First-principles data

1. Ca3BiSb in #59: r2SCAN shifted to the HSE06 gap with spin–orbit coupling refractive index along the a axis at 589 nm 3.76, refractive index at 589 nm for light polarized along b 3.80, nc(589 nm) 4.12
2. K5LaO4 in #71: r2SCAN shifted to the HSE06 gap refractive index along the a axis at 589 nm 1.84, refractive index at 589 nm for light polarized along b 1.80, nc(589 nm) 1.84
3. C19H16N4S in P-1: r2SCAN+rVV10 shifted to the HSE06 gap principal refractive index at 589 nm (38° from a) 1.65, n(589 nm) at 31° from the b axis 2.24, n(589 nm) at 53° from c 3.40
4. SiTe2 in #14: r2SCAN+rVV10 shifted to the HSE06 gap principal refractive index at 589 nm (36° from a) 3.26, refractive index at 589 nm for light polarized along b 3.36, n(589 nm) at 42° from c 3.50